Computed values

InAlAsSb (R3m), neutral In vacancy, 28-atom cell
functional: DFT-r2SCAN
remark: doubtful: the moment doesn't fit the electron count, so bands are partly filled on this k-mesh
net magnetic moment of the simulation cell (spin only): 1.746 μ_B
max. atomic spin moment m<sub>s</sub>: 0.277 μ_B

loellingite FeAs<sub>2</sub>, neutral As-on-Fe antisite, 24-atom supercell
functional: DFT-PBEsol
remark: doubtful: the moment doesn't fit the electron count, so bands are partly filled on this k-mesh
net magnetic moment of the simulation cell (spin only): 0.825 μ_B
max. atomic spin moment m<sub>s</sub>: 0.569 μ_B

Al<sub>3</sub>N<sub>2</sub>P (Imm2), neutral P vacancy defect, 30-atom supercell
functional: DFT-PBE
remark: doubtful
net magnetic moment of the simulation cell (spin only): 0.999 μ_B

KZnP (P6<sub>3</sub>/mmc), In dopant on a Zn site, biaxial ε<sub>∥</sub> = -1% on (0001), doping level 1/8
functional: PBE0
remark: doubtful
net magnetic moment of the simulation cell (spin only): 0.000 μ_B
max. atomic spin moment m<sub>s</sub>: 0.000 μ_B

zinc-blende SiGe (F-43m), neutral Si vacancy, 54-atom cell
functional: DFT-PBE
remark: doubtful
net magnetic moment of the simulation cell (spin only): 0.245 μ_B
max. atomic spin moment m<sub>s</sub>: 0.014 μ_B

Rb<sub>2</sub>SiF<sub>6</sub> (Fm-3m), O dopant on a F site, sublattice concentration 1/24
functional: DFT-PBEsol
net magnetic moment of the simulation cell (spin only): 1 μ_B
max. atomic spin moment m<sub>s</sub>: 0.656 μ_B

Zr<sub>3</sub>SiO<sub>8</sub> (Cmmm), Nb dopant on a Zr site (site 2 of 2), sublattice concentration 1/6
functional: optB88-vdW
net magnetic moment of the simulation cell (spin only): 1 μ_B
max. atomic spin moment m<sub>s</sub>: 0.755 μ_B

ZnGeN2 (R3m), Si substituting for N (next to 1 Ge and 3 Zn), under -0.8% of biaxial strain in the (0001) plane (on the ordered crystal's own axes), 1 in 14
functional: mBJ
net magnetic moment of the simulation cell (spin only): 1.09 μ_B
max. atomic spin moment m<sub>s</sub>: 0.280 μ_B

ordered Ge<sub>2.5</sub>Si<sub>0.5</sub>N<sub>4</sub> (Pm), Ga dopant on a Ge site (site 1 of 5), sublattice concentration 1/10
functional: DFT-r2SCAN
net magnetic moment of the simulation cell (spin only): 0.998 μ_B
max. atomic spin moment m<sub>s</sub>: 0.188 μ_B

GaP, neutral interstitial H, 32-atom supercell
functional: DFT-PBEsol
remark: doubtful: the moment doesn't fit the electron count, so bands are partly filled on this k-mesh
net magnetic moment of the simulation cell (spin only): 0.850 μ_B
max. atomic spin moment m<sub>s</sub>: 0.033 μ_B

ordered W<sub>0.5</sub>Mo<sub>0.5</sub>SSe (P3m1), neutral Mo vacancy defect, 24-atom supercell
functional: rev-vdW-DF2
remark: doubtful: the moment doesn't fit the electron count, so bands are partly filled on this k-mesh
net magnetic moment of the simulation cell (spin only): 0.753 μ_B
max. atomic spin moment m<sub>s</sub>: 0.116 μ_B

LaYO<sub>3</sub> (P-3m1), P dopant on an O site (next to 4 Y), sublattice concentration 1/18
functional: r2SCAN+D3(BJ)-ATM
net magnetic moment of the simulation cell (spin only): 1 μ_B
max. atomic spin moment m<sub>s</sub>: 0.389 μ_B

CuAlCr<sub>4</sub>S<sub>8</sub> (I-4m2), Sn dopant on a Cr site, sublattice concentration 1/8
functional: r2SCAN+rVV10
net magnetic moment of the simulation cell (spin only): 20 μ_B
max. atomic spin moment m<sub>s</sub>: 2.765 μ_B

InF<sub>3</sub> (R-3c), Pb dopant on an In site, sublattice concentration 1/8
functional: rSCAN
net magnetic moment of the simulation cell (spin only): 1 μ_B
max. atomic spin moment m<sub>s</sub>: 0.313 μ_B

ordered Si<sub>0.5</sub>Ge<sub>1.5</sub>N<sub>2</sub>O (P1), neutral Ge vacancy defect (site 3 of 3), 30-atom supercell
functional: DFT-r2SCAN
remark: doubtful
net magnetic moment of the simulation cell (spin only): 4 μ_B

half-Heusler ScAuSn (F-43m), Mn substituting for Sc, 1 in 8
functional: DFT-PBE
remark: doubtful: the moment doesn't fit the electron count, so bands are partly filled on this k-mesh
net magnetic moment of the simulation cell (spin only): 4.222 μ_B
max. atomic spin moment m<sub>s</sub>: 4.160 μ_B

ZnO (P4<sub>2</sub>/mnm), neutral Zn vacancy defect, 32-atom supercell
functional: DFT (LDA)
remark: doubtful: the moment doesn't fit the electron count, so bands are partly filled on this k-mesh
net magnetic moment of the simulation cell (spin only): 1.223 μ_B
max. atomic spin moment m<sub>s</sub>: 0.145 μ_B

Mg<sub>2</sub>TiGeO<sub>6</sub> (R3), neutral interstitial Cu, 40-atom supercell
functional: mBJ
net magnetic moment of the simulation cell (spin only): 1 μ_B
max. atomic spin moment m<sub>s</sub>: 0.612 μ_B

GeSi<sub>2</sub>O<sub>6</sub> (C2), Al dopant on a Si site, sublattice concentration 1/8
functional: DFT-PBE
net magnetic moment of the simulation cell (spin only): 1.001 μ_B
max. atomic spin moment m<sub>s</sub>: 0.165 μ_B

Be<sub>3</sub>ZnO<sub>4</sub> (Amm2), N dopant on an O site (next to 4 Be), sublattice concentration 1/16
functional: DFT-PBE
net magnetic moment of the simulation cell (spin only): 0.999 μ_B
max. atomic spin moment m<sub>s</sub>: 0.500 μ_B

CoZn<sub>3</sub>O<sub>4</sub> (Pm), Al dopant on a Zn site (site 3 of 3), sublattice concentration 1/12
functional: DFT-PBEsol
net magnetic moment of the simulation cell (spin only): 0.000 μ_B
max. atomic spin moment m<sub>s</sub>: 2.176 μ_B

In<sub>4</sub>GaAlN<sub>6</sub> (P3m1), neutral N vacancy defect (site 6 of 6), 36-atom supercell
functional: PBE+D3(BJ)
remark: doubtful
net magnetic moment of the simulation cell (spin only): 0.001 μ_B
max. atomic spin moment m<sub>s</sub>: 0.000 μ_B

SiGe<sub>2</sub>N<sub>4</sub> (P2<sub>1</sub>/m), Sb dopant on a Si site, sublattice concentration 1/4
functional: PBE+D3
remark: doubtful
net magnetic moment of the simulation cell (spin only): 0.500 μ_B
max. atomic spin moment m<sub>s</sub>: 0.145 μ_B

InAl3As4 (R3m), Sn substituting for As (site 4 of 4), 6.25% Sn
functional: DFT-r2SCAN
remark: doubtful: the moment doesn't fit the electron count, so bands are partly filled on this k-mesh
net magnetic moment of the simulation cell (spin only): 0.556 μ_B
max. atomic spin moment m<sub>s</sub>: 0.183 μ_B

MnCr2O4 (F-43m), neutral O vacancy (site 2 of 2), 28-atom cell
functional: PW91+U
net magnetic moment of the simulation cell (spin only): 24 μ_B
max. atomic spin moment m<sub>s</sub>: 4.559 μ_B

rock-salt RbH, neutral Rb vacancy defect, 32-atom supercell
functional: SCAN
net magnetic moment of the simulation cell (spin only): 1 μ_B
max. atomic spin moment m<sub>s</sub>: 0.045 μ_B

CdZnO2 (P3m1), Ag substituting for Cd, 1 in 9
functional: DFT-PBE
net magnetic moment of the simulation cell (spin only): 1.073 μ_B
max. atomic spin moment m<sub>s</sub>: 0.289 μ_B

HfZr3O8 (Pmm2), Sb substituting for Zr (site 1 of 2), 1 in 6
functional: rSCAN
net magnetic moment of the simulation cell (spin only): 1 μ_B
max. atomic spin moment m<sub>s</sub>: 0.249 μ_B

3C-AlN, Ge dopant on an Al site, sublattice concentration 1/27
functional: HSE03
remark: doubtful
net magnetic moment of the simulation cell (spin only): 0.000 μ_B
max. atomic spin moment m<sub>s</sub>: 0.000 μ_B

rock-salt CaS (Fm-3m), P dopant on a S site, doped with 12.5% phosphorus
functional: DFT-PBEsol
net magnetic moment of the simulation cell (spin only): 0.906 μ_B
max. atomic spin moment m<sub>s</sub>: 0.414 μ_B

TaNbO<sub>5</sub> (Pm), N dopant on an O site (site 3 of 5), doped with 20% nitrogen
functional: rSCAN
net magnetic moment of the simulation cell (spin only): 1 μ_B
max. atomic spin moment m<sub>s</sub>: 0.269 μ_B

ordered Mg<sub>0.25</sub>Zn<sub>0.75</sub>O (Amm2), N dopant on an O site (next to 1 Mg and 3 Zn), sublattice concentration 1/16
functional: PBE+D4
net magnetic moment of the simulation cell (spin only): 1 μ_B
max. atomic spin moment m<sub>s</sub>: 0.508 μ_B